compound & symmetry & case & functional & remark & result \\
\hline
AuAg3 & I4/mmm, #139 & under biaxial strain of -3% in the (001) plane & HSE06 & without LO-TO splitting & highest phonon wavenumber at q = 0 (without LO–TO splitting) 154 1/cm \\
Y2AgAuTe & P-6m2, #187 & at 6 GPa & PBEsol & - & near-Fermi-level density of states (DOS, window half-width ≈ 0.2 eV) 1.002 states/eV per atom \\
Rb2LiIrI6 & P-3m1, #164 & - & PET-OMAD-S (machine-learned potential) & - & elastic stiffness coefficient c44 6.20 GPa; frequency of the highest optical mode at Γ in the computed cell 233.4 1/cm; polycrystalline Poisson's ratio ν (Hill average) 0.192 \\
Pd2InAl & Fm-3m & - & LDA & - & near-Fermi-level density of states (DOS, window half-width ≈ 0.2 eV) 0.315 states/eV per atom; Fermi velocity averaged over the Fermi surface 10.74 10⁵ m/s \\